Computed values

PBEsol gives MgZnSiO4 (space group I212121) (+1.5% shear strain between [010] and [100]) an average electron effective mass of 0.37 m₀.

PBEsol gives rhombohedral Ga4InP2As3 (space group R3m, #160) an average electron effective mass of 0.04 m₀.

PBEsol gives Pb2BiNbO6 (space group Amm2) an average electron effective mass of 0.55 m₀.

PBE predicts that tetragonal Hf2CaSr2O7 (space group I4mm, #107) (at 3 GPa) has an average electron effective mass of 0.51 m₀.

PBEsol gives CuAu-ordered Ga2PAs (space group P-4m2) an average electron effective mass of 0.07 m₀.

r2SCAN gives beta-CrPO4 (remark: not the ground state) an average electron effective mass of 1.33 m₀.

GFN1-xTB (tight binding) predicts that hexagonal SiC (space group P63mc, #186) (-0.5% biaxial strain in the (0001) plane) has an average electron effective mass of 0.56 m₀. In experiments on unstrained SiC (α, wurtzite, P63mc), the electron mass is 0.6 m_e.

PBEsol gives SrPbHf2O6 (space group P4/mmm) (remark: doubtful) an average electron effective mass of 0.46 m₀.

PBEsol predicts that monoclinic GeSi3O8 (space group C2/m, #12) (-1% biaxial strain in the (100) plane) has an average electron effective mass of 0.46 m₀.

PBEsol gives monoclinic Al3InSbAs3 (space group Cm, #8) an average electron effective mass of 0.10 m₀.

LDA gives trigonal Zr2S3Se (space group P3m1, #156) an average electron effective mass of 0.52 m₀.

PBEsol gives monoclinic Pb2P2O7 (space group P21/c, #14) (+1.5% biaxial strain in the (001) plane) an average electron effective mass of 0.88 m₀.

PW91 gives trigonal Zn2SeTe (space group P3m1, #156) an average electron effective mass of 0.08 m₀.

rSCAN gives Sr2HfTiO6 (space group P4/mcc) (remark: doubtful) an average electron effective mass of 0.90 m₀.

PBEsol predicts that trigonal Al3PAsSb (space group P3m1, #156) has an average electron effective mass of 0.33 m₀.

PBEsol gives tetragonal AgKO (space group I4/mmm, #139) an average electron effective mass of 0.54 m₀.

rev-vdW-DF2 predicts that tetragonal CdGeO2 (space group P4mm, #99) (at 1 GPa) (remark: doubtful: it relaxed to a cell whose proportions differ from the given one's by over 8%) has an average electron effective mass of 0.53 m₀.

PBEsol gives Rb6BiAs (space group P4/mmm) (at 6 GPa) an average electron effective mass of 0.14 m₀.

PBE gives orthorhombic AlGaInP3 (space group Imm2, #44) an average electron effective mass of 0.12 m₀.

PBEsol gives orthorhombic TiZrPb2O6 (space group Amm2, #38) (+1.5% biaxial strain in the (001) plane) (remark: doubtful) an average electron effective mass of 0.46 m₀.

PBE+D4 gives trigonal AlGa2InSe4 (space group P3m1, #156) (-1% biaxial strain in the (0001) plane) an average electron effective mass of 0.48 m₀.

r2SCAN gives tetragonal Ti2BiLiO6 (space group P4/mmm, #123) (remark: doubtful) an average electron effective mass of 0.72 m₀.

PBE+D3 predicts that orthorhombic Na2Te3 (space group Cmce, #64) (remark: doubtful: it relaxed to a cell whose proportions differ from the given one's by over 8%) has an average electron effective mass of 0.19 m₀.

r2SCAN predicts that Ba2SnO4 (space group Pnma) has an average electron effective mass of 0.43 m₀.